First-principles data

| Formula | Case | Method | Remark | s-like net spin within the atom's PAW radius [electrons] | p-orbital spin population in the atom's PAW sphere [electrons] | Spin-up minus spin-down d occupation in the atom's PAW sphere [electrons] |
|---|---|---|---|---|---|---|
| amorphous InGaZnO₄ with a low mass density of 4.75 g cm⁻³ | Zn atom (neighbours O at 1.94, 1.97 and 2.10 Å; nearest metal Ga at 2.76 Å; 4.22 Å from the defect) at an O vacancy holding one H (charge 0; as H on metal; the missing O was bonded to 3 In; nearest metals In at 2.2 Å, In at 2.3 Å, In at 2.4 Å, Zn at 3.2 Å and In at 3.7 Å) | LAK on r2SCAN geometries | a learned potential made the glass; it may ionize in a larger cell; this form is never the stable one in HSE06 | 0.114 | 0.075 | -0.010 |